a-B2O3-Y2O3-ZrO2-SiO2 (27.8 mol% SiO2, 20.8 mol% B2O3 and 18.1 mol% Y2O3, balance ZrO2) by r²SCAN+rVV10 (remark: a learned potential made the glass) → density 3.967 g/cm³, Young's modulus 92.3 GPa, mean coordination of the cations 5.07, mean bond length 1.993 Å, formation energy -3.28 eV/atom
amorphous Si19Sb8S64.2Te8.8 by r²SCAN+D3 (remark: a learned potential made the glass) → formation energy -0.393 eV/atom